the gas-phase ligand exchange GeH4 + BCl3 → GeH3Cl + BHCl2 was studied in ωB97X-D3(BJ), where its Ge–H bond distance (reacting bond, first reactant) equals 1.53 angstrom, its Mayer bond order of the reacting Ge-H bond in the first reactant equals 0.96, its Hirshfeld charge of Ge in the first reactant equals 0.24 e, its B–Cl bond length (reacting bond, second reactant) equals 1.74 angstrom, its Mayer's bond order for the reacting boron-chlorine bond in the second-listed reactant equals 1.33 and its Hirshfeld atomic charge q(B) in the second reactant equals 0.16 e.
the saddle point for the gas-phase GeH3F + HF → GeH2F2 + H2 protonolysis reaction (singlet path) was studied in ωB97X-D3(BJ), where its Ge-H distance (breaking bond) equals 1.80 angstrom, its MBO of the breaking Ge–H bond equals 0.44, its H-F distance (breaking bond) equals 1.27 angstrom, its MBO of the breaking H–F bond equals 0.30, its interatomic distance R(Ge-F) of the incipient bond equals 2.03 angstrom and its Mayer bond order (MBO) of the Ge–F bond being formed equals 0.46.